crystal, case, method, remark, number of broken back bonds in the cell
"GaN(0001), with NH2 on three in four of the top Ga atoms and NH3 on the rest, after adsorbing 5.7 HF per nm²", 1.05 nm² cell, r2SCAN+rVV10, the polar slab has an unscreened field, 0